Calculations on Ti4HgPbC2 (space group P-6m2, No. 187) (+1% (11-20) biaxial strain) with GGA-PBEsol yield a strain normal to the (11-20) plane of -0.490 %.
With PET-MAD-S 1.6 (machine-learned potential), we obtain for AgCu4As3S4 (space group Pm, No. 6) (+0.75% (001) biaxial strain) a volume of 20 Å³ per atom.
Calculations on Hf3S4Se2 (space group P3m1, No. 156) with vdW-DF-cx yield an electron effective mass of 0.53 electron masses.
Calculations on Bi2RuFeO6 (space group R3, No. 146) with r²SCAN yield a formation energy of -1.3 eV per atom.